DFT results

With r2SCAN, we obtain for Ca$_2$ScAu$_2$ (P4/mbm) an absorption of a small sphere in water (400 to 700 nm) of 30 μm²/μm³ and an absorption of a small sphere in water (700 to 1350 nm) of 5.0 μm²/μm³.